Simulation summary

Compound; Case; Theory; Remark; Core-level C 1s binding energy (from the vacuum level of the adsorbate-free surface, calibrated to one measured line) [eV]
OH-terminated α-cristobalite SiO2(101) bearing 4.9 single Si–OH groups per square nanometer; "C atom (in C13H17O4Zr; bonded to H, O and 2 C; one of 2 alike) of the adsorbed product of the step O-Zr(MeCp)2(OMe)* + O3 → O-Zr(MeCp)(OMe)(MeCpO3)* (earlier: Zr(MeCp)2Me(OMe) binds at O-H and loses Me as CH4), adsorbate coverage of 0.61 per nm²"; PBEsol ΔSCF on r²SCAN+rVV10 geometries; "its lab check passed, but had no case like this; the product may have lower forms"; 292.17